Co3PtNi2(11-20) surface (P3m1), 6.4 Å film
functional: r²SCAN
work function Φ: 4.58 eV

WAlO4(1 0 0) surface (Cmmm), 6.3 Å film
functional: r2SCAN+SOC
work function Φ: 7.05 eV

Mg2ScSn3(0 1 0) surface (Cmmm), 7.1 Å film
functional: r2SCAN+D3(BJ)-ATM
remark: doubtful
work function Φ: 3.96 eV

Heusler ZrNi2Ga (Fm-3m), (110) surface, 8.5 Å film
functional: r²SCAN
work function Φ: 3.83 eV

Ti5V3C2N2 (Cm), (010) surface, 10.2 Å film
functional: LDA
work function Φ: 3.12 eV

Pd2ZnIn(1 1 0) surface (Fm-3m), 11.1 Å film
functional: HSE06
work function Φ: 4.53 eV

AgCu(0 0 1) surface (Cmmm), 9.6 Å film
functional: r²SCAN
work function Φ: 4.13 eV

Y2ScRh3(0 1 0) surface (Cmmm), 14.1 Å film
functional: vdW-DF3-opt1
work function Φ: 3.63 eV